1. In3BAs2Sb2 (space group Cm), (010) surface, 10.5 Å film: HISS+SOC valence band maximum below the vacuum level 5.21 eV
2. tetragonal IrRu$_2$Si$_3$(110) surface (space group No. 123), 10.4 Å thick film: r2SCAN E$_{vac}$ − E$_F$ 4.88 eV
3. tetragonal ULi$_3$O$_4$ (space group No. 139): PBEsol+U net magnetic moment μ 0.12 μB/atom
4. trigonal ordered Sn$_{0.8}$Ge$_{0.2}$Se$_2$ (space group No. 164): rVV10 density of states N(E) averaged over approximately E$_F$ ± 0.4 eV 0.272 states/eV per atom